Within transition-state theory on RPBE with r²SCAN+rVV10's prefactor, one adsorbed silver atom at a step with a triangular microfacet (B type) on the (111) surface of aluminum (remark: the same calculation in r2SCAN+rVV10 missed its lab check on barriers) is found to have a step-down hop rate per path at 25 °C of 1.8e+10 s⁻¹ and a step-down hop rate per path at 100 °C of 4.4e+10 s⁻¹.